First-principles data

With DFT-PBE, we obtain for the (11-20) surface of Cs3HBr2 (P-6m2) (4.9 Å film) an electron affinity of 1.19 eV.
With DFT-PBE, we obtain for the (11-20) surface of HgZnBiBr (P3m1) (4.7 Å film) a calculated smallest direct gap of 1.553 eV.
With PBE+D3(BJ), we obtain for BiSbSeTe₂ (C2/m) a mean spacing of the layers of 9.842 Å.
Calculations on a neutral native Te interstitial in Hf₄TaS₆Te₄ (P3̄m1) (45-atom supercell, referenced to the pure elements) with DFT (LDA) (remark: doubtful: it includes the strain energy of another functional's geometry) yield a formation energy of 1.81 eV.
With MACE-MPA-0 (machine-learned potential), we obtain for a (100) slab of Sr-Pb compound Sr₂Pb₃ (P4/mbm) (8.4-Å-thick slab) a surface energy of 0.46 J/m2.
With PW91, we obtain for manganochromite (Cr₂MnO₄) (remark: not the ground state) a magnetic moment of 1.57 μB/atom. When it is measured, the saturation moment per atom is 0.171 μB (spinel, net moment below Curie temperature, conical spiral structure).
With DFT-PBE, we obtain for a neutral P vacancy (site 1 of 4) in TaNb6P7 (P-6m2) (42-atom cell) (remark: doubtful) a net spin moment of the cell of 0.348 μB and a largest spin moment on one atom of 0.022 μB.
With HSE06@PBE, we obtain for CuPt-ordered Ga₂PAs(112̄0) surface (11.8-Å-thick slab) an electron affinity of 3.82 eV.
Calculations on a neutral As-site vacancy (site 1 of 2) in Al₄PAs₂Sb (P3m1) (calculated in a cell of 32 atoms) with DFT (LDA) (remark: doubtful) yield a net spin moment of the cell of 0.293 μB and a largest spin moment on one atom of 0.050 μB.
Calculations on a neutral La vacancy in KLaC4 (C2) (24-atom cell) with DFT (LDA) yield a net spin moment of the cell of 0.973 μB and a largest spin moment on one atom of 0.065 μB.
With DFT-PBEsol, we obtain for In₃P₂As(010) surface (Imm2) (12.6-Å-thick slab) an ionization potential of 5.05 eV.
With DFT-r2SCAN, we obtain for α-Ge₃N₄ a calculated widest gap near the Fermi level of 2.709 eV and a calculated gap between filled and empty levels of 2.709 eV.
Calculations on a (11-20) film of GeTe (about 13 Å thick) with SCAN yield a calculated band gap of 0.69 eV.
Calculations on a neutral Ta-site vacancy in rock-salt TaC (calculated in a cell of 32 atoms) with DFT-PBE yield a density of states within about 0.4 eV of the Fermi level of 0.320 states/eV per atom.
With DFT-r2SCAN, we obtain for a (110) slab of aluminum antimonide AlSb (10.9-Å-thick slab) an ionization potential of 5.08 eV. Measurements on it find an ionisation energy of 5.22 eV (single crystal, (110) face, 2e+17 carriers per cm³, 300 K, p-type, photoemission threshold).
With PBE+rVV10L, we obtain for Nb2VCN2 (I4/mmm) a formation energy of -0.92 eV/atom.
Calculations on the indium gallium sulfide InGaS₂ (P6₃mc) with r2SCAN+D4 yield an electron effective mass of 0.20 m_e.
Calculations on 4H-SiC with PBE0@PBE yield a calculated band gap of 3.79 eV. Measurements on it find a band gap of 3.26 eV (4H, indirect).
With r2SCAN+D3(BJ), we obtain for a nanosheet of lead cadmium telluride PbCdTe₂ (R3m) (2 layers thick) a cleavage energy of 0.27 J/m2.
With BLYP, we obtain for CuNiSeTe(112̄0) surface (R3m) (7.3-Å-thick slab) a work function of 4.37 eV.
Calculations on a neutral O-site vacancy (site 5 of 5) in CaGe₂O₅ (P1̄) (32-atom supercell, referenced to the pure elements) with DFT-PBE yield a formation energy of 3.57 eV.
Calculations on YScN2 (P4/mmm) with r2SCAN+rVV10 yield a bulk modulus of 189 GPa.
With DFT (LDA), we obtain for the (010) surface of CdHgZnS3 (Imm2) (5.9 Å film) an ionization potential of 5.80 eV.
With DFT-PBEsol, we obtain for the indium gallium aluminum antimonide InGa₅Al₄Sb₁₀ (Pm) (remark: doubtful: the gap is so narrow that the bands may be crossed or inverted) a calculated band gap of 0.12 eV.